Within DFT-r2SCAN, BiInNi6 [P4/mmm, No. 123] is found to have a Drude plasma frequency of 2.13 eV, a Fermi-surface rms average of vF of 1.99 ×10⁵ m/s, a figure of merit ρ0λ of 26.2 ×10⁻¹⁶ Ω m², a smallest principal plasma frequency of 2.03 eV, a ħω_p (max) of 2.18 eV and a resistivity–mean free path product along the best axis of 25.3 ×10⁻¹⁶ Ω m².